DFT results

formula, system, method, remark, solution energy (taking up bixbyite Dy2O3 and giving off monoclinic HfO2) [eV per Dy]
"freestanding (001)-oriented HfO₂ thin film 6 cation layers thick, cut from the ferroelectric orthorhombic Pca2_1 phase", "polar axis ∥ c, per 1×2 cell of 52 Å²: 2 OH⁻ on the positive face, 2 H⁺ on the negative face, 2 Dy-for-Hf substitutions, 1 O vacancy, with Dy in the surface cation layer at the negative end of the polarization", r2SCAN+rVV10, not checked against measurements, -0.519